Calculated properties

- BaGeTeO₆ (No. 149): r²SCAN formation energy -1.96 eV per atom
- YBiTiO₅ (No. 62): HSE06+D3 formation energy -2.78 eV per atom
- Mg₂AuGa₈ (No. 123): r²SCAN formation energy -0.05 eV per atom
- MgPt2Be2 (P4/mbm): r²SCAN formation energy -0.79 eV per atom
- PbBi₂S₄ (No. 166): r2SCAN+rVV10 formation energy -0.49 eV per atom
- HoCoSn (No. 62): r²SCAN formation energy -0.51 eV per atom
- CaScTa₂O₃N₃ (No. 146): HSE06 formation energy -2.25 eV per atom
- Ca₂Th₃BAs₃ (No. 193): r²SCAN formation energy -1.04 eV per atom
- CaThNb2O8 (I-4): r²SCAN formation energy -3.39 eV per atom
- Mo₄BP₃ (No. 194): PBEsol formation energy -0.62 eV per atom
- Na₃TlPd₁₀Se₁₂ (No. 38): HSE06 formation energy -0.61 eV per atom
- AuScS₂ (No. 166): r2SCANh formation energy -1.44 eV per atom
- BaAg₂ (No. 191): r²SCAN formation energy -0.29 eV per atom
- Li₂Zr₃N₄ (No. 186), ISPIN = 1: r²SCAN formation energy -1.51 eV per atom
- Pb₄HfTi₃O₁₂ (No. 107): r²SCAN formation energy -2.59 eV per atom
- NiB4O7 (Ama2): r2SCAN+U formation energy -2.41 eV per atom
- Na₂N (No. 35): rev-vdW-DF2 formation energy -0.01 eV per atom
- Rb₂MgGeTe₄ (No. 5): r2SCAN+rVV10 formation energy -0.82 eV per atom
- K4Pr2TeSe2S4 (P2): r²SCAN formation energy -1.65 eV per atom
- hafnium tungstate (No. 65): r2SCAN+rVV10 formation energy -2.44 eV per atom
- Cs₂RbHf₃Ge₃SbO₁₆ (No. 9): r2SCANh formation energy -2.56 eV per atom
- Sc₂HO (No. 141): r²SCAN formation energy -1.75 eV per atom
- Zn₄Ge₃Se₁₀ (No. 122): r2SCAN+rVV10 formation energy -0.54 eV per atom
- Sc2GeAsO2 (P21/m): r²SCAN formation energy -2.33 eV per atom